Computed values

As measured, GeS2 (amorphous) has a refractive index of 2.2 (at 589 nm). DFT-PBEsol predicts that GeS2 (space group P41212, #92) has a lowest optical phonon at the zone centre (negative if imaginary) of 47.90 cm⁻¹, a mean electronic relative permittivity of 6.702, a long-wavelength refractive index (mean over directions) of 2.589 and a birefringence (extraordinary less ordinary index) of -0.069.

DFT (LDA) gives O1-NiO2 (space group P-3m1) (+1.6% uniaxial strain along [1-100], other dimensions held) (remark: doubtful: it relaxed to a cell whose proportions differ from the given one's by over 8%) a lowest optical phonon at the zone centre (negative if imaginary) of 502.8 cm⁻¹.

r²SCAN+D3(BJ) predicts that ICl3 (space group P-1) (at 6 GPa) has a lowest optical phonon at the zone centre (negative if imaginary) of 65.55 cm⁻¹.

DFT-PBEsol gives ordered Rb0.5K0.5Sr0.75Ca0.25Bi (space group Fmm2, #42) a lowest optical phonon at the zone centre (negative if imaginary) of 31.61 cm⁻¹.